Simulation summary

compound & symmetry & system & method & remark & result \\
\hline
an intermediate of the gas-phase oxidative addition Ni(CO)3 + HI → NiHI(CO)3 & - & singlet, with both the old and the new bonds & PW6B95-D3(BJ)//ωB97X-D3(BJ) & not checked against measurements & ΔH_298 with respect to the isolated reactants -20.5 kJ/mol \\
amorphous Al$_2$O$_3$ with 7.2×10¹⁴ OH/cm² & - & reaction Mo(CO)6 → Mo(CO)5* + CO at a full inhibitor layer of (dimethylamino)trimethylsilane (bound by SiMe3(NMe2) + H* → SiC3H9* + C2H7N; 2.7 per nm²), less one molecule per cell,, cell footprint 1.11 nm², gas pressure set to 10 Pa & transition-state theory on rev-vdW-DF2//r2SCAN+rVV10 & not checked against measurements; one patch of a glass that a learned potential made; the slab has a lower form; with estimated vibrations & base-10 logarithm of the per-site net rate in s⁻¹ at 150 °C, assuming no competing reactions -11.5; base-10 logarithm of the per-site net rate in s⁻¹ at 250 °C, assuming no competing reactions -9.5; base-10 logarithm of the per-site net rate in s⁻¹ at 350 °C, assuming no competing reactions -8.2 \\
hydroxylated monoclinic HfO2(-111), with 2.3 terminal OH and 2.3 bridging OH per nm² & - & F atom (bonded to Hf of the surface; accepting an H bond from O) of reacted HF (split into F (on Hf) and H (on O)), coverage 0.76 per nm² & PBEsol ΔSCF on r2SCAN+rVV10 geometries & its lab check passed, but had no case like this; other products may be lower & F 1s binding energy (referenced to the vacuum level of the adsorbate-free surface, calibrated to one measured line) 689.49 eV \\
TiN(111), with a full layer of O in the places of the next N, and H on one O in three & - & reaction O-H* + MoCp2H2 → O-MoH2(C5H5)* + CpH (MoCp2H2 = bis(cyclopentadienyl)dihydridomolybdenum), 0.93 nm² cell, gas at 10 Pa & transition-state theory on optB88-vdW//r2SCAN+rVV10 & r2SCAN+rVV10 missed its lab check on sticking probabilities; a higher saddle may lie on the way; a lower path may exist; with estimated vibrations & log10 of the forward rate constant from the adsorbed state (s⁻¹) at 250 °C -9.9 \\
amorphous SiO$_2$ with 4.1×10¹⁴ OH/cm² & - & GeH4 adsorbed, 1.45 nm² of surface per supercell & transition-state theory on ωB97M-V//r2SCAN+rVV10 & not checked against measurements; one patch of a glass that a learned potential made; the reference surface relaxed to a lower form; the slab has a lower form & Arrhenius activation energy of molecular desorption at 250 °C 0.25 eV; log10 of the rate constant for non-dissociative desorption in s⁻¹ at 150 °C 11.2; log10 of the rate constant for non-dissociative desorption in s⁻¹ at 250 °C 11.8; log10 of the rate constant for non-dissociative desorption in s⁻¹ at 350 °C 12.2; log10 of the rate constant for non-dissociative desorption in s⁻¹ at 450 °C 12.4 \\
B2 ScRu & Pm$\bar{3}$m, No. 221 & structure optimized with r2SCAN & r2SCAN + Boltzmann transport with a constant mean free path & this method missed its lab check & ordinary R$_H$ at 295 K (low-field limit, negative if electron-like) 0.904 ×10⁻¹⁰ m³/C \\
gas-phase ion-pair formation e⁻ + GaMe2(OtBu) → GaMe(OtBu)⁺ + CH3⁻ + e⁻ & - & - & ωB97M-V//ωB97X-D3(BJ) & not checked against measurements & 0 K thermochemical limit for the reaction 9.37 eV \\
the reaction CH3CH(CH3)CH3* → CH3C(CH3)CH3* + H* on Ru(0001) & - & - & harmonic transition-state theory on optB88-vdW//rev-vdW-DF2 & the same calculation in rev-vdW-DF2 missed its lab check on barriers & log₁₀ of the forward rate constant k$_f$ (s⁻¹) at 200 °C 4.3; log₁₀ of the forward rate constant k$_f$ (s⁻¹) at 300 °C 5.7; log₁₀ of the forward rate constant k$_f$ (s⁻¹) at 400 °C 6.7; base-10 logarithm of the per-site reverse rate constant in s⁻¹ at 300 °C and unit coverages 6.9; log10 of the reaction probability per gas-surface collision at 300 °C -4.3 \\